Calculated properties

At the rev-vdW-DF2 level, the band of the antisymmetric N-C stretch of CH3 bonded to N (the higher in wavenumber of 2 such; 2 modes per cell) at the reacting site after the step O-H* + HfCp(NMe2)3 → O-Hf(NMe2)3* + CpH on α-cristobalite SiO2(101) slab bearing 4.9 single silanols (≡Si-OH) per square nanometer of surface (1.6 nm² surface cell) (remark: not checked against measurements; the product may have lower forms) shows an infrared intensity (per cell, field normal to the surface) of 24 km/mol.
At the DFT (PBEsol) level, the band of the Ge-H stretch of GeH bonded to three Si (one mode per cell) at the reacting site before the step Br* + H* → HBr(g) (at neighbouring atoms of two dimers in one row (Ge-Br and Ge-H)) on (001) face of silicon (2×1 structure, rest of the surface covered with H) (2.4 nm² surface cell) (remark: not checked against measurements) shows an infrared intensity (per cell, field normal to the surface) of 14 km/mol.
According to DFT (PBEsol), the band of the scissor of NH2 bonded to Si (2 modes per cell) at the reacting site after the step N-H* + Ru(EtCp)(dmpd) → N-Ru(EtCp)* + Hdmpd (dmpd = 2,4-dimethylpentadienyl) on β-Si3N4(0001) functionalized with NH2 at 6.0/nm² and NH at 6.0/nm² (1.5 nm² surface cell) (remark: not checked against measurements; the product may have lower forms; rough, from few k-points) has an infrared intensity (per cell, summed over both in-plane directions) of 5.3 km/mol.